Calculated properties

V_Si near the interface of Si0.5Ge0.5 grown pseudomorphically on Si(001) (Si side of interface 1, 7.5 Å in, site bound to 4 Si) was studied in TASK (remark: one site in one model; one charge is only metastable; the same calculation in HSE06 missed its lab check), where its transition level above valence band of Si0.5Ge0.5 (+2/+1) equals -0.51 eV and its transition level above valence band of Si0.5Ge0.5 (+1/0) equals -0.45 eV.